| Formula | Symmetry | Case | Method | Specific surface energy [J m-2] |
|---|---|---|---|---|
| ZnGeO3 | C2/m | (100) surface | GGA-PBEsol | 0.2 |
| Hf₃O₃N₂ | No. 63 | (0 2 3) surface plane | r2SCAN meta-GGA | 1.3 |
| Ti6CN5 | C2/m | (10-1) surface | r2SCAN meta-GGA | 1.6 |
| WPd3 | P63/mmc | (30-31) surface | r2SCAN meta-GGA | 2.0 |
| Nb₂MoO₃ | No. 123 | (2 1 0) surface plane | GGA-PBEsol | 2.0 |
| Hf₁₅OsO₃₂ | No. 1 | (1 0 -1) surface plane | r2SCAN meta-GGA | 1.5 |
| NiAs-type VTe | P63/mmc | (10-12) surface | r²SCAN+rVV10 | 1.0 |
| LiCuAl | No. 74 | (3 0 1) surface plane | r2SCAN meta-GGA | 1.1 |